Simulation summary

[HSE] Mg2CrSO8 (Amm2) (remark: doubtful: it includes the strain energy of another functional's geometry): formation energy referenced to the Cmcm phases of MgCrO₄ and MgSO₄ = 9.470 meV atom⁻¹